Q: What does PBEsol give for a (010)-oriented Lu2Pt surface in Pnma (6.9 Å thick film)?
A: The E_vac − EF is 3.5 eV.

Task: estimate the HSE06 result for a neutral O interstitial in Sr3Ta4O12 in Im-3 (38-atom supercell, referenced to the pure elements) (remark: doubtful: it includes the strain energy of another functional's geometry).
Answer: energy of formation -2.3 eV

Task: estimate the r2SCAN result for Ni2MnGa in I4/mmm.
Answer: electronic density of states near the Fermi level (within about 0.2 eV) 0.378 states/eV per atom, ⟨vF⟩ 6.281 10⁵ m/s, spin polarization around the Fermi energy 0.72 % and max. atomic spin moment ms 3.592 μB
Experimentally, Ni2MnGa (tetragonal martensite) has an ordered moment of 2.83 μB (for Mn, extrapolated to 0 K by fit, polarised neutron scattering).

Q: What does rev-vdW-DF2 give for a (100)-oriented Pd6ZnSi surface in I4/mmm (10.1 Å thick film)?
A: The E_vac − EF is 5.0 eV.